DFT results

HSE06 on r2SCAN geometries gives an O atom (bonded to 1 In, 1 Ga and 1 Zn at 1.84 to 2.04 Å) in underdense amorphous InGaZnO₄ of density 4.75 g/cm³ (defect-free, quenched sample 4) (remark: such values missed their lab check; a learned potential made the glass) an electric quadrupole coupling constant C_Q of the O-17 nucleus of 5.17 MHz.